Simulation summary

Crystal & Symmetry & System & Theory & Remark & Substitution energy [eV] \\
\hline
Ba$_{3}$ScRu$_{2}$O$_{9}$ & P$\bar{3}$m1 & K$_{\mathrm{Ba}}$ defect (site 1 of 2), 1 in 6 & DFT (r2SCAN) & doubtful: it includes the strain energy of another functional's geometry & 2.91 \\
Hf$_{3}$N$_{2}$O$_{3}$ & Cm & Se$_{\mathrm{N}}$ defect (site 1 of 4), 1 in 8 & hybrid DFT (HSE06) & doubtful: it includes the strain energy of another functional's geometry & 3.79 \\
TiSn$_{2}$S$_{2}$Se$_{4}$ & Cm & I$_{\mathrm{Se}}$ defect (site 1 of 4), 1 in 12 & rVV10 & - & -0.70 \\
Y$_{3}$PdAg$_{2}$ & P$\bar{3}$m1 & Pt$_{\mathrm{Pd}}$ defect, 1 in 6 & PET-OMAD-S (machine-learned potential) & - & -0.79 \\